DFT results

| Crystal | Case | Functional | Remark | Segregation energy from the ninth atomic layer to the top atomic layer, with that site's H gone to the gas as ½ H2 (negative if favourable) [eV] |
|---|---|---|---|---|
| biaxially strained H-passivated Si(001)-2×1 (ε = −3.0%) | neutral S atom on Si's site, computational cell spanning 2.22 nm^2 | RPBE//r2SCAN+rVV10 | r2SCAN+rVV10 missed its lab check; a carrier lies partly on the slab's underside; a state is metallic, and so sensitive to the k-mesh | -1.24 |